DFT results

Task: estimate the DFT-r2SCAN result for Ni7Pt4 (#2).
Answer: G 87 GPa and modulus of elasticity 231 GPa

Task: estimate the DFT-r2SCAN result for uranium pentoxide (#15).
Answer: G 59 GPa and modulus of elasticity 154 GPa

Q: What does DFT-r2SCAN give for PrAl22O34 (P1)?
A: The G is 73 GPa and the modulus of elasticity is 189 GPa.

Task: estimate the r2SCAN+rVV10 result for lithium tin trichloride (#161).
Answer: G 7 GPa and modulus of elasticity 19 GPa

Q: What does DFT-r2SCAN give for Hf3CuN (#63)?
A: The G is 92 GPa and the modulus of elasticity is 235 GPa.

Task: estimate the r2SCAN+rVV10 result for Sc5As4Se (#71).
Answer: G 65 GPa and modulus of elasticity 158 GPa

Task: estimate the r2SCAN+rVV10 result for Li2Ba4Cd3As6 (Cmcm).
Answer: G 33 GPa and modulus of elasticity 80 GPa

Task: estimate the DFT-r2SCAN result for Nb7B6C3 (#65).
Answer: G 214 GPa and modulus of elasticity 516 GPa

Task: estimate the DFT-r2SCAN result for ErSF (#129).
Answer: G 64 GPa and modulus of elasticity 162 GPa

Q: What does DFT-r2SCAN give for NaPd2S3 (P-3m1)?
A: The G is 14 GPa and the modulus of elasticity is 37 GPa.

Task: estimate the r2SCAN+rVV10 result for Ga2SiTe (#115).
Answer: G 36 GPa and modulus of elasticity 91 GPa

Q: What does DFT-r2SCAN give for gadolinium ruthenate (#227)?
A: The G is 92 GPa and the modulus of elasticity is 240 GPa.

Task: estimate the DFT-r2SCAN result for La4Pt2Bi (#63).
Answer: G 18 GPa and modulus of elasticity 48 GPa

Q: What does DFT-r2SCAN give for Sc2OsPb (P4/mmm)?
A: The G is 38 GPa and the modulus of elasticity is 101 GPa.

Task: estimate the DFT-r2SCAN result for Hf3SiN2 (P63/mmc).
Answer: G 122 GPa and modulus of elasticity 308 GPa

Q: What does DFT-r2SCAN give for MgCd3S4 (P-43m)?
A: The G is 18 GPa and the modulus of elasticity is 49 GPa.

Task: estimate the r2SCAN+rVV10 result for Y4As2O (I4/mmm).
Answer: G 48 GPa and modulus of elasticity 124 GPa

Q: What does r2SCAN+U give for Na12Co4(CO3)4(PO4)3(SO4) (#8)?
A: The G is 20 GPa and the modulus of elasticity is 55 GPa.

Task: estimate the DFT-r2SCAN result for Ni7B3 (#186).
Answer: G 74 GPa and modulus of elasticity 202 GPa

Q: What does r2SCAN+rVV10 give for Cd3Pt(H2PO3)8·4H2O (#1)?
A: The G is 17 GPa and the modulus of elasticity is 43 GPa.

Task: estimate the DFT-r2SCAN result for Zr4Co (#139).
Answer: G 47 GPa and modulus of elasticity 123 GPa

Q: What does DFT-r2SCAN give for Yb3Ge5 (#189)?
A: The G is 47 GPa and the modulus of elasticity is 112 GPa.

Q: What does DFT-r2SCAN give for Cs2Bi2O5 (#1)?
A: The G is 13 GPa and the modulus of elasticity is 33 GPa.

Task: estimate the DFT-r2SCAN result for LaAg2Zn3 (#191).
Answer: G 37 GPa and modulus of elasticity 97 GPa

Q: What does r2SCAN+rVV10 give for Ba5Y8Zn4O21 (#87)?
A: The G is 64 GPa and the modulus of elasticity is 165 GPa.

Task: estimate the DFT-r2SCAN result for Nb5Ga4 (#193).
Answer: G 100 GPa and modulus of elasticity 252 GPa

Q: What does r2SCAN+rVV10 give for BaZnBi2 (#139)?
A: The G is 23 GPa and the modulus of elasticity is 57 GPa.

Task: estimate the r2SCAN+U result for Pb5Ti5O14 (P1).
Answer: G 33 GPa and modulus of elasticity 83 GPa

Q: What does DFT-r2SCAN give for Zr23S32 (#1)?
A: The G is 45 GPa and the modulus of elasticity is 115 GPa.

Q: What does r2SCAN+U give for Sr2GdMoO6 (#14)?
A: The G is 65 GPa and the modulus of elasticity is 169 GPa.

Q: What does DFT-r2SCAN give for Ba3In2O5Te (P4/mmm)?
A: The G is 40 GPa and the modulus of elasticity is 103 GPa.

Task: estimate the r2SCAN+U result for Nd8YCr7O24 (P-1).
Answer: G 92 GPa and modulus of elasticity 236 GPa